Calculated properties

crystal  symmetry  case  method  remark  result
SrCa₂ZnN  Pmmm  potassium at the strontium position (KSr), 1-in-6 replacement  r²SCAN+D3(BJ)  -  density of states within about 0.4 eV of the Fermi energy 0.642 states/eV per atom
Ga₂SeS  Pmn2₁  sheet, 2 monolayers  rVV10  -  EA 4.4 eV
SrTcO3  C2/m  (110) surface, 10.4 Å film  vdW-DF3-opt1  -  IP 3.8 eV
Co₂NiPtB₄  Cm  -  r2SCAN  -  average nearest-neighbor distance around Ni (CN = 7) 2.205 angstrom; average nearest-neighbor distance around Pt (CN = 7) 2.245 angstrom
ScTl₂InBr₆  R3  sulfur at the bromine position (SBr) (site 2 of 2), 1-in-18 replacement  HSE06  -  theoretical widest band gap in the vicinity of the Fermi level 1.537 eV; theoretical gap between the highest occupied and lowest unoccupied levels 0.977 eV; net spin magnetization integrated over the cell 1 μB; maximum local spin moment 0.251 μB
Pt₂GeSn  Pmmn  -  SevenNet-l3i5 (machine-learned potential)  without LO-TO splitting  highest phonon wavenumber at q = 0 (without LO–TO splitting) 199 cm⁻¹
NiTi  Pnma  (010) face, slab thickness = 4.1 Å  PET-OMat-S (machine-learned potential)  -  γ_surf 2.1 J m⁻²
Rh₄Ge₃Si  Pm  aluminum at the germanium position (AlGe) (site 3 of 3), 1-in-12 replacement  r2SCAN  -  a-axis length 5.676 angstrom; b lattice parameter 3.172 angstrom; cell length c 6.499 angstrom; average distance from the dopant site to its 8 nearest neighbors 2.605 angstrom; per-atom volume change ΔV/V_0 -0.624 %
CuGe  P6₃/mmc  -  HSE06  -  theoretical bandgap energy 0.0 eV
InAl₆P₄As₃  R3m  neutral phosphorus vacancy defect (VP) (site 1 of 4), 42-atom simulation cell  HSE06  -  theoretical widest band gap in the vicinity of the Fermi level 0.604 eV; theoretical gap between the highest occupied and lowest unoccupied levels 0.000 eV
Fe₂Al₃  I4/mmm  neutral aluminum on the iron site (AlFe), 25-atom host supercell, Fe-rich regime  TPSS  doubtful: it includes the strain energy of another functional's geometry  defect formation enthalpy ΔH_f 1.6 eV
MgRuIrSn  F4̄3m  (110) face, slab thickness = 8.9 Å  SG4  -  density of states within about 0.2 eV of the Fermi energy 0.765 states/eV per atom
LiOsF6  R-3  -  PBEsol  -  maximum local spin moment 1.585 μB
Pt₃Pd₇  C2/m  -  HSE06  -  theoretical bandgap energy 0.0 eV
Mn₂Zn₅  C2/c  (110) face, slab thickness = 8.6 Å  HSE06  not the ground state  theoretical bandgap energy 0.0 eV
BaH₄O₂Br₂  C2/c  (001) face, slab thickness = 15.2 Å  HSE06  -  IP 7.2 eV